Computed values

| formula | symmetry | theory | cell volume per atom [Å³/atom] |
|---|---|---|---|
| intermetallic ScZrCo | Cm | r2SCAN meta-GGA | 19 |